{"compound": "diamond cubic Si", "space_group": "Fd-3m", "system": "B on Si's site next to interstitial Cr, charge 0, spin 5/2, about C3v symmetry, nucleus: Si with 1 B at 2.16 Å, 3 Si at 2.37 to 2.46 Å and 1 Cr at 2.59 Å, 2.59 Å from the atom with the most spin, mean of 3 alike", "method": "HSE06", "∫(ρ↑ − ρ↓) dV over the atom's Voronoi cell [electrons]": 0.062, "site-projected net spin of s character (PAW sphere) [electrons]": -0.003, "l = 1 component of the spin population in the atom's PAW sphere [electrons]": 0.008, "d contribution to the site's PAW-sphere spin magnetisation [electrons]": 0.006}